Simulation summary

RPBE run on monoclinic MnPd5Cd2 (001) surface in C2/m (remark: on (001), S next to Cd and Pd, H to Pd) finished: energy of H2S's fragments side by side in RPBE = -0.28 eV